Simulation summary

crystal, symmetry, theory, result
PtCrSnO6, "P4_2nm, tetragonal", r2SCAN, zz component of the Cr electric-field-gradient tensor in its principal axis system -7.48 ×10²¹ V/m²; asymmetry parameter of the electric field gradient at Cr 0.36; magnitude of the Cr quadrupole coupling constant 27.1 MHz; maximum chromium nuclear quadrupole resonance (NQR) frequency 13.9 MHz; zz component of the Sn electric-field-gradient tensor in its principal axis system 6.72 ×10²¹ V/m²; asymmetry parameter of the electric field gradient at Sn 0.46
TiTaSbO6, P-1, r2SCAN, zz component of the Ti electric-field-gradient tensor in its principal axis system -1.56 ×10²¹ V/m²; asymmetry parameter of the electric field gradient at Ti 0.74; magnitude of the Ti quadrupole coupling constant 9.33 MHz; maximum titanium nuclear quadrupole resonance (NQR) frequency 1.88 MHz; zz component of the Ta electric-field-gradient tensor in its principal axis system -10.6 ×10²¹ V/m²; asymmetry parameter of the electric field gradient at Ta 0.34